[PBEsol] monoclinic Ba₂SrTi₃O₉ in Cm, #8, (001) plane strained biaxially by +1.5%: longest distance from Ba to its first shell of neighbours = 2.956 Å, strain normal to the (001) plane = -1.127 %